Simulation summary

| Crystal | System | Method | Remark | q_O (IAO, ground state) [e] |
|---|---|---|---|---|
| amorphous HfO2 on amorphous InGaZnO4 | O atom (bonded to 3 Hf at 2.10 to 2.19 Å; 2.4 Å from the defect's centre; 2.0 Å into the amorphous HfO2 from the interface) at an O vacancy (charge +2; 3.3 Å into the amorphous HfO2 from the interface) in a stack | hybrid DFT (HSE06) | one small model of the interface | -0.81 |
| Al2O3 on Al0.25Ga0.75N(0001) | O atom (bonded to 4 Al at 1.89 to 2.03 Å; 2.3 Å from the defect's centre; 3.1 Å into the amorphous Al2O3 from the interface at the N face (000-1) of Al0.25Ga0.75N) at an O vacancy (charge +2; 1.7 Å into the amorphous Al2O3 from the interface at the N face (000-1) of Al0.25Ga0.75N) in a stack | hybrid DFT (HSE06) | one small model of the interface; the glass has partly ordered; includes a wider rearrangement of the stack | -0.83 |
| amorphous HfO2 on amorphous InGaZn4O7 | O atom (bonded to 3 Hf at 1.96 to 2.17 Å; 3.1 Å from the defect's centre; 5.8 Å into the amorphous HfO2 from the other interface) at an O vacancy (charge +2; 3.7 Å into the amorphous HfO2 from the interface) in a stack | hybrid DFT (HSE06) | one small model of the interface; includes a wider rearrangement of the stack; atoms move off their sites; the defect has rebonded away from its first site | -0.69 |
| SiO<sub>2</sub> on (001)-oriented Si<sub>0.5</sub>Ge<sub>0.5</sub> strained to match the silicon lattice | O atom (bonded to 2 Si at 1.62 to 1.65 Å with an angle of 132°; 3.1 Å from the defect's centre; 1.5 Å into the amorphous SiO2 from the interface) at a Si dangling bond (backed by two Si and one Ge, a centre of the Pb family) (charge 0; spin moment 1 μB; 0.9 Å into the Si0.5Ge0.5 from the interface) in a stack | hybrid DFT (HSE06) | one small model of the interface; the alloy is an ordered stand-in | -0.91 |
| amorphous InGaZnO<sub>4</sub> with an amorphous SiO<sub>2</sub> overlayer | O atom (bonded to 1 N at 1.26 Å and 1 Ga at 1.99 Å with an angle of 106°; bonded to the added N; 2.3 Å into the amorphous InGaZnO4 from the interface) at an O vacancy with added N (charge +5; 2.1 Å into the amorphous InGaZnO4 from the interface) in a stack | hybrid DFT (HSE06) | one small model of the interface; includes a wider rearrangement of the stack; an unsure alignment; atoms move off their sites; the passivant doesn't stay bonded at the defect | -0.33 |
| amorphous Al2O3 on amorphous InGa3Zn2O8 | O atom (bonded to 4 Al at 1.94 to 2.17 Å; 2.7 Å from the defect's centre; 2.0 Å into the amorphous Al2O3 from the interface) at an O vacancy (charge +2; 1.9 Å into the amorphous Al2O3 from the interface) in a stack | hybrid DFT (HSE06) | one small model of the interface | -0.86 |
| Si(001)/SiO<sub>2</sub>/HfO<sub>2</sub> structure with lanthanum incorporated in the gate dielectric | O atom (bonded to 2 Hf at 2.00 to 2.01 Å and 1 La at 2.32 Å; 4.9 Å from the defect's centre; 2.3 Å into the amorphous HfO2 from the SiO2/HfO2 interface nearest the channel's upper face) at an O vacancy with added H (charge +1; at the SiO2/HfO2 interface nearest the channel's upper face) in a stack | hybrid DFT (HSE06) | one small model of the interface; includes a wider rearrangement of the stack; atoms move off their sites | -0.70 |
| SiO<sub>2</sub>/Si(110) | added O atom (bonded to 1 H at 0.96 Å and 1 Si at 1.63 Å with an angle of 113°; 1.9 Å into the amorphous SiO2 from the interface) at a Si dangling bond (backed by two O and one Si) with added OH (charge 0; 1.6 Å into the amorphous SiO2 from the interface) in a stack | hybrid DFT (HSE06) | one small model of the interface | -0.83 |
| amorphous HfO2 on monolayer WSe2 | O atom (bonded to 4 Hf at 2.10 to 2.40 Å; 2.5 Å from the defect's centre; 3.1 Å into the amorphous HfO2 from the interface) at an O vacancy (charge 0; 4.2 Å into the amorphous HfO2 from the interface) in a stack | HSE06 on HSE06+D3(BJ) geometries | one small model of the interface | -0.80 |
| SiO2 on 4H-SiC(11-20) | O atom (bonded to 3 Si at 1.76 to 1.86 Å; 3.6 Å from the defect's centre; 3.5 Å into the amorphous SiO2 from the interface) at an O vacancy (charge +2; 2.0 Å into the amorphous SiO2 from the interface) in a stack | hybrid DFT (HSE06) | one small model of the interface; atoms move off their sites | -0.82 |
| GeO<sub>2</sub>/Ge(110) | O atom (bonded to 2 Ge at 1.73 to 1.79 Å with an angle of 134°; 3.4 Å from the defect's centre; 0.6 Å into the amorphous GeO2 from the interface) at a Ge dangling bond (backed by three Ge) (charge -1; 0.5 Å into the Ge from the interface) in a stack | hybrid DFT (HSE06) | one small model of the interface | -0.82 |